Computed values

* BaFeSeO6 [P312], on the lattice of BaFeTeO6: r2SCAN meta-GGA average nearest-neighbor distance ⟨dNN⟩ 1.949 Å, mean distance d_avg of the 6 nearest atoms from the Se site 1.840 Å
* In2O3 [C2/m], at 5 GPa: SCAN+rVV10 conduction-band effective mass 0.16 m₀; vs measured: In2O3 (Ia-3) at ambient pressure: electron mass = 0.3 m_e (density-of-states)